{"compound": "hydroxylated monoclinic HfO2(-111) surface with 2.3 terminal and 2.3 bridging OH groups per nm²", "system": "reaction O-[C3H9Si]* + HfCl4 → O-HfCl3* + [C3H9Si]Cl at a full inhibitor layer of (dimethylamino)trimethylsilane (bound by SiMe3(NMe2) + H* → SiC3H9* + C2H7N; 3.1 per nm²), less one molecule per cell,, supercell area of 1.31 nm²", "method": "r²SCAN+rVV10", "remark": "not checked against measurements; the reference layer relaxed to a lower form", "TS energy relative to separated reactants [eV]": -1.08, "transition-state energy relative to the adsorbed state [eV]": 1.45, "reaction energy from the separated reactants to the adsorbed products [eV]": -1.82, "reaction energy between isolated reactants and isolated products [eV]": -1.31}
{"compound": "clean (100)-oriented TiN surface", "system": "reaction RuO4 → RuO4* (between the inhibitors) at a full inhibitor layer of 1-hexyne (bound by BuCCH → C6H9* + ½ H2; 5.6 per nm²), supercell area of 1.78 nm²", "method": "optB88-vdW//r²SCAN+rVV10", "remark": "not checked against measurements; the inhibitors move aside, over an unknown barrier; the top may be a constrained point on the way into the layer", "TS energy relative to separated reactants [eV]": -0.57}
{"compound": "clean Ru(0001)", "system": "reaction Hf(NMe2)4 → Hf(NMe2)3* + NMe2* (Hf(NMe2)4 = tetrakis(dimethylamido)hafnium) at a full inhibitor layer of octylphosphonic acid (bound by OctPO3H2 → PC8H18O3* + ½ H2; 5.7 per nm²), less one molecule per cell,, supercell area of 1.57 nm²", "method": "optB88-vdW//r²SCAN+rVV10", "remark": "not checked against measurements; a surface atom is drawn up, over an unknown barrier; from a constrained structure, not a true saddle; the reference layer relaxed to a lower form", "TS energy relative to separated reactants [eV]": 7.60, "transition-state energy relative to the adsorbed state [eV]": 8.61, "shift of the transition-state energy by the inhibitor, inhibited less uninhibited surface, each at its best site [eV]": 10.16}
{"compound": "clean W(110)", "system": "reaction [C8H20NSi]* + Hf(NMe2)4 → NMe2* + [C8H20NSi]Hf(NMe2)3* (Hf(NMe2)4 = tetrakis(dimethylamido)hafnium) at a full inhibitor layer of (tert-butyl)(dimethylamino)dimethylsilane (bound by SiMe2(tBu)(NMe2) → SiC8H20N* + ½ H2; 2.0 per nm²), supercell area of 1.48 nm²", "method": "r²SCAN+rVV10", "remark": "not checked against measurements; from a constrained structure, not a true saddle", "TS energy relative to separated reactants [eV]": 3.19, "transition-state energy relative to the adsorbed state [eV]": 3.94}
{"compound": "clean Cu(111)", "system": "reaction Ru(tmm)(CO)3 → Ru(tmm)(CO)2* + CO* (Ru(tmm)(CO)3 = tricarbonyl(trimethylenemethane)ruthenium) at a full inhibitor layer of HCOOH (bound by HCOOH → CHO2* + ½ H2; 6.7 per nm²), less one molecule per cell,, supercell area of 1.48 nm²", "method": "rev-vdW-DF2//r²SCAN+rVV10", "remark": "not checked against measurements; from a constrained structure, not a true saddle; the inhibitors move aside, over an unknown barrier; the top may be a constrained point on the way into the layer", "TS energy relative to separated reactants [eV]": 0.85, "transition-state energy relative to the adsorbed state [eV]": 1.49, "shift of the transition-state energy by the inhibitor, inhibited less uninhibited surface, each at its best site [eV]": 0.90}
{"compound": "amorphous SiO2 film surface with an areal OH density of 4.1/nm²", "system": "reaction O-H* + SiH2I2 → O-SiH2I* + HI at a full inhibitor layer of (dimethylamino)trimethylsilane (bound by SiMe3(NMe2) + H* → SiC3H9* + C2H7N; 2.8 per nm²), supercell area of 1.45 nm²", "method": "HSE06-D3(BJ)//r²SCAN+rVV10", "remark": "not checked against measurements; one patch of a glass that a learned potential made; the slab has a lower form", "TS energy relative to separated reactants [eV]": 0.96, "transition-state energy relative to the adsorbed state [eV]": 1.57, "shift of the transition-state energy by the inhibitor, inhibited less uninhibited surface, each at its best site [eV]": 0.87, "reaction energy from the separated reactants to the adsorbed products [eV]": -0.50, "reaction energy between isolated reactants and isolated products [eV]": -0.18}